{"formula": "tetragonal TiTaN2", "sg": "I41/amd, no. 141", "case": "migration of the Co interstitial, chemically ordered alloy", "xc": "RPBE on r2SCAN geometries", "remark": "not checked against measurements", "E_m along [010] [eV]": 0.70, "3D migration barrier [eV]": 0.78, "E_sol of Co at the highest saddle point (μ_Co = E_bulk) [eV]": 6.04}
{"formula": "the reaction cyclo[CCHCH(O)CHCHCH]* + O* → cyclo[CCH(O)CHCCHCH]* + OH* on W(110)", "xc": "rev-vdW-DF2", "transition-state C–H bond length for the bond being broken [Å]": 1.65, "H···O distance in the TS geometry (bond making) [Å]": 1.12, "imaginary frequency of the transition state (magnitude, rigid slab) [1/cm]": 883, "Bader charge on the adsorbate in the transition state (net) [e]": -2.98, "change in forward activation energy on including zero-point energy [eV]": -0.16}
{"formula": "amorphous SiO2 with 4.1 OH/nm²", "case": "reaction O-H* + SiMe3(OEt) → O-SiMe3* + EtOH (first ligand exchange), 1.45 nm² supercell", "xc": "RPBE//r2SCAN+rVV10", "remark": "not checked against measurements; one patch of a glass that a learned potential made", "adsorption energy before reaction, E(adsorbed) − E(separated) [eV]": -0.14, "reaction energy with both reactants and products at infinite separation [eV]": -0.06, "energy of reaction from isolated reactants to adsorbed products, before any product desorbs [eV]": -0.14, "E_des of the gaseous product [eV]": 0.08}
{"formula": "gas-phase ion-pair formation e⁻ + SbCl2(NHMe) → SbCl(NHMe)⁺ + Cl⁻ + e⁻", "xc": "ωB97M-V//ωB97X-D3(BJ)", "remark": "not checked against measurements", "minimum energy thermochemically required for the reaction at 0 K [eV]": 6.97}
{"formula": "gas-phase ion-pair formation e⁻ + LaCl2(NHMe) → LaCl2⁻ + NHMe⁺ (rearranged) + e⁻", "xc": "PBE0-D3(BJ)//ωB97X-D3(BJ)", "remark": "not checked against measurements", "minimum energy thermochemically required for the reaction at 0 K [eV]": 8.77}
{"formula": "interstitial O in a stack of monoclinic HfO2(010) between W(110) electrodes with 5.6 more O per nm²", "case": "in HfO2 (monoclinic), d = 9.7 Å from the outer electrode plane at interface 1, 9.4x10^13 cm^-2", "xc": "HSE06", "remark": "one site in one model", "defect charge state q at the Fermi level of the electrode [e]": -2, "defect-to-electrode electron transfer (Bader charge analysis)": -0.83, "nearest-neighbour distance of the O atom (O–Hf) [Å]": 2.07, "Bader charge of the O atom [e]": -1.34}
{"formula": "reaction Ta((CH3)3CN)(N(CH3)2)2* → Ta(N(CH3)2)2* + (CH3)3CN* on Al-terminated Al3Ta(110)", "xc": "rev-vdW-DF2", "remark": "this method puts whole depositions too far uphill", "ΔE_rxn (species adsorbed separately) [eV]": 0.35}
{"formula": "TiI4* + AlH3* ⟶ AlH3I* + TiI3* step at the Al-terminated γ-TiAl (110) slab", "xc": "rev-vdW-DF2", "remark": "this method missed its lab check; an adsorbed state has a lower form, perhaps behind a barrier; only an estimate, as no saddle converged; further bonds break past the saddle", "activation barrier with respect to the separately adsorbed reactants [eV]": 0.02}
{"formula": "monoclinic Al8Mo3", "sg": "C2/m, no. 12", "case": "Al_{i} center, non-split, open-site interstitial, lowest E_f of those found, lattice angle β of 101°", "xc": "r2SCAN + dilute-defect thermodynamics", "remark": "not checked against measurements; uses lower magnetic states in which it wasn't relaxed", "Arrhenius formation energy at 300 °C at exact stoichiometry [eV]": 4.07, "E_f^eff (300 °C, 0.2 at.% excess Al) [eV]": 3.49, "E_f^eff (300 °C, 0.2 at.% excess Mo) [eV]": 4.58}
{"formula": "the gas-phase dissociative electron attachment e⁻ + TaCl4(dmp) → TaCl3(dmp) + Cl⁻", "case": "dmp: 3-dimethylaminopropyl", "xc": "ωB97M-V//ωB97X-D3(BJ)", "remark": "not checked against measurements", "minimum energy thermochemically required for the reaction at 0 K [eV]": 0.14}
{"formula": "gas-phase reaction ZrBr4 + H2S → ZrBr3(SH) + HBr", "xc": "PBE0-D3(BJ)", "magnitude of the imaginary vibrational frequency at the first-order saddle point [1/cm]": 84, "length of the S-H bond being cleaved at the first-order saddle point [Å]": 1.937, "length of the Zr-Br bond being cleaved at the first-order saddle point [Å]": 3.059, "TS Br-H bond distance (bond being made) [Å]": 1.524, "TS Zr-S bond distance (bond being made) [Å]": 2.525}
{"formula": "amorphous Si3N4 surface with 4.3 NH2 nm⁻² and 4.3 NH nm⁻²", "case": "reaction WF6 → WF5* + F* (opening one of the surface's Si-N bonds), A = 1.16 nm², P = 10 Pa", "xc": "transition-state theory on HSE06-D3(BJ)//r2SCAN+rVV10", "remark": "r2SCAN+rVV10 missed its lab check on sticking probabilities; a higher saddle may lie on the way; an unconfirmed saddle; its edge-sharing tetrahedra may be unusually reactive; one patch of a glass that a learned potential made; the adsorbed molecule has a nearly broken bond; the product can fall back, so it assumes a further step that takes 1 s; the slab has a lower form; with estimated vibrations", "log10 of net reaction events per site per second at 150 °C, disregarding competing reactions": 4.2, "log10 of net reaction events per site per second at 250 °C, disregarding competing reactions": 2.9, "log10 of net reaction events per site per second at 350 °C, disregarding competing reactions": 0.5, "log10 of net reaction events per site per second at 450 °C, disregarding competing reactions": -1.2}
{"formula": "the gas-phase dissociation YCl3(OMe2)⁻ → YCl2(OMe2)⁻ (as loosely held pieces) + Cl", "xc": "ωB97M-V//ωB97X-D3(BJ)", "remark": "not checked against measurements", "D(0 K) [eV]": 5.44}
{"formula": "the gas-phase ion-pair formation e⁻ + WCp(NO) → W(NO)⁺ + Cp⁻ + e⁻", "xc": "PBE0-D3(BJ)//ωB97X-D3(BJ)", "remark": "not checked against measurements; a ground state's spin is unsure", "minimum energy thermochemically required for the reaction at 0 K [eV]": 10.52}
{"formula": "aqueous-phase [Ga(HO2)(OH)(H2O)4]+", "case": "octahedral, singlet, ligand bound by 1 O, protonated at O; ligand, in any protonation state: peroxide", "xc": "ωB97M-V/SMD//B3LYP-D4 with no outer waters", "net atomic charge of gallium from intrinsic atomic orbitals [e]": 1.33, "Σq_IAO over the HO2 ligand [e]": -0.56, "average H2O ligand charge (IAO) [e]": 0.20, "q_IAO(OH ligand) [e]": -0.56, "maximum hydrogen IAO charge [e]": 0.444}
{"formula": "cubic Li3Tl", "sg": "Fm-3m, no. 225", "xc": "RPBE + Boltzmann transport with electron-phonon scattering", "remark": "the same calculation in r2SCAN missed its lab check", "ρ_ph(295 K) [μΩ-cm]": 17.0, "electron mean free path λ at 295 K, from the ρλ product and the phonon-limited resistivity [nm]": 6.39}